First-principles data

chalcopyrite cadmium germanium phosphide, niobium substituting for germanium, 1 out of 8
functional: BEEF-vdW
total magnetization of the cell: 1 μ_B
largest on-site spin moment: 0.577 μ_B

Ta3VW4 [P4/mmm]
functional: PET-OMAD-S (machine-learned potential)
formation energy: -0.1 eV per atom

Sn<sub>4</sub>AgRh<sub>2</sub> (10-11) surface [R-3m], t<sub>film</sub> = 7.3 Å
functional: DFT (PBEsol)
electron work function: 4.3 eV

Zr2TiNb3N6 [P3m1], neutral Zr vacancy (site 2 of 2), 48-atom cell, from the pure elements
functional: SevenNet-0 (machine-learned potential)
energy of formation: 2.9 eV

AlPtCa [P4/nmm]
functional: MACE-MPA-0 (machine-learned potential)
elastic modulus C<sub>44</sub>: 39.57 GPa
polycrystalline Poisson's ratio ν (Hill average): 0.299
longitudinal sound speed in the polycrystalline material: 3.808 km/s
v<sub>t</sub> (polycrystal): 2.038 km/s
elastic-constant Debye temperature T<sub>D</sub>: 244.3 K

CoRu<sub>3</sub>WSi<sub>5</sub> (110) surface [P4mm], t<sub>film</sub> = 8.2 Å
functional: r2SCAN+rVV10
remark: doubtful: the k-mesh, or the interpolation on it, may be too coarse
electron work function: 4.9 eV

BaSr2Au3O6 [C2/m]
functional: MACE-MPA-0 (machine-learned potential)
v<sub>t</sub> (polycrystal): 1.577 km/s
elastic-constant Debye temperature T<sub>D</sub>: 189.9 K

Ga<sub>2</sub>In<sub>2</sub>STe<sub>5</sub> (010) surface [Cm], t<sub>film</sub> = 4.2 Å
functional: HISS
calculated energy gap: 2.3 eV